Calculated properties

Q: What does PBE+D2 give for a 2D slab of zirconium(IV) molybdate (ZrMo₂O₈) (+0.5% biaxial strain in its plane)?
A: The CBM depth below vacuum is 5.48 eV.

Q: What does PBEsol give for a 2D slab of bismuth tellurium iodide (BiTeI) (-1% biaxial strain in its plane) (remark: doubtful)?
A: The CBM depth below vacuum is 4.25 eV.

Task: estimate the PBEsol result for a 2D slab of arsenous iodide (AsI₃) (+0.5% biaxial strain in its plane).
Answer: CBM depth below vacuum 3.93 eV

Task: estimate the PBE result for a 2D slab of zirconium(IV) selenide (ZrSe₂).
Answer: CBM depth below vacuum 5.12 eV

Q: What does HSE06@PBE give for a 2D slab of ZrSSe (remark: doubtful)?
A: The CBM depth below vacuum is 4.72 eV.

Task: estimate the PBE+D3(BJ) result for a sheet of GaS.
Answer: CBM depth below vacuum 3.77 eV

Task: estimate the PBE result for a 2D slab of MoZrS₄ (+0.5% biaxial strain in its plane).
Answer: CBM depth below vacuum 6.19 eV

Task: estimate the r2SCAN result for a 2D slab of Sn₂HfS₅Se (-1.5% biaxial strain in its plane) (remark: doubtful).
Answer: CBM depth below vacuum 5.49 eV

Task: estimate the HSE06@PBE result for a 2D slab of Ga₄SeS₃ (+0.8% uniaxial strain in its plane, at right angles to a shortest lattice vector) (remark: doubtful).
Answer: CBM depth below vacuum 3.56 eV

Task: estimate the PBE0@PBE result for a 2D slab of Bi₂Te₂Se (+1.6% biaxial strain in its plane).
Answer: CBM depth below vacuum 4.35 eV

Task: estimate the r2SCAN+rVV10 result for a 2D slab of Ge₂SSe (+4% biaxial strain in its plane).
Answer: CBM depth below vacuum 3.55 eV

Q: What does RPBE give for a 2D slab of NaSbSeTe (+2.4% uniaxial strain along a shortest lattice vector, other dimensions held)?
A: The CBM depth below vacuum is 4.44 eV.

Task: estimate the PBE+D4 result for a 2D slab of diantimony trisulfide (Sb₂S₃) (+1.6% uniaxial strain along a shortest lattice vector, other dimensions held).
Answer: CBM depth below vacuum 5.12 eV

Q: What does HSE06@PBE give for a 2D slab of ZnHgCl₄ (on the lattice of HgZnBr4)?
A: The CBM depth below vacuum is 4.62 eV.

Task: estimate the LDA result for a 2D slab of Ga₃TeSeS (+0.75% biaxial strain in its plane).
Answer: CBM depth below vacuum 4.11 eV

Task: estimate the PBE result for a sheet of WMo3S8 (+1.5% uniaxial strain along a shortest lattice vector).
Answer: CBM depth below vacuum 4.31 eV

Task: estimate the r2SCAN result for a 2D slab of tungsten(IV) sulfide (WS₂) (-0.8% biaxial strain in its plane).
Answer: CBM depth below vacuum 3.83 eV

Q: What does HSE06 give for a 2D slab of In₆Se₅S?
A: The CBM depth below vacuum is 4.19 eV.

Q: What does revPBE+D3(BJ) give for a 2D slab of aurous iodide (AuI) (remark: doubtful: it relaxed to a cell whose proportions differ from the given one's by over 8%)?
A: The CBM depth below vacuum is 2.99 eV.

Q: What does PBEsol+D3 give for a 2D slab of arsenious sulfide (As₂S₃) (+2% uniaxial strain in its plane, at right angles to a shortest lattice vector, other dimensions held)?
A: The CBM depth below vacuum is 3.75 eV.

Q: What does rev-vdW-DF2 give for a 2D slab of thallium monoiodide (TlI)?
A: The CBM depth below vacuum is 2.69 eV.

Q: What does PBEsol give for a 2D slab of Bi₃SbTe₆?
A: The CBM depth below vacuum is 4.43 eV.

Task: estimate the PBE result for a 2D slab of InYTe₂Cl₂ (remark: doubtful).
Answer: CBM depth below vacuum 3.89 eV

Q: What does HSE06 give for a sheet of Ga2SeS (-1% uniaxial strain along a shortest lattice vector) (remark: doubtful)?
A: The CBM depth below vacuum is 3.43 eV.